NaAgClBr (R3m), Pb dopant on an Ag site, 25% Pb by DFT (PBE) → lattice parameter a 4.231 Å, cell parameter along the c axis 21.02 Å, average distance from the impurity site to the 6 nearest atoms 3.053 Å, change in cell volume per atom 11.37 %
PtS₂ (P-3m1), 2D form, 1 layer by rev-vdW-DF2 → energy of cleavage 0.41 J/m²
AgAl₆ (C2/m), neutral Ag monovacancy, 28-atom cell, Al-rich by PET-MAD-S 1.6 (machine-learned potential) → formation energy E_f 0.73 eV
1T-HfS₂, 2D form, 2 layers by PBE+D3(BJ) → calculated smallest valence-to-conduction band gap at the same k-point 2.011 eV
Ta2SSe3 (Pm) by rev-vdW-DF2 (remark: doubtful: it includes the strain energy of another functional's geometry) → enthalpy of formation -0.93 eV per atom
rhombohedral BaTiO₃, N dopant on an O site, 8.33% N by DFT (PBEsol) → total magnetic moment per cell 1 Bohr magnetons, maximum spin magnetic moment on a single atom 0.532 Bohr magnetons
MgAl₂H₈, neutral Al monovacancy in a sheet, 44-atom cell by DFT (PBEsol) (remark: doubtful) → electron affinity 4.19 eV
Ti₅Al₂C₃ MAX phase, Nb dopant on a Ti site (site 1 of 3), 6.67% Nb by DFT (PBE) → DOS near EF (about ±0.4 eV) 0.363 states/eV per atom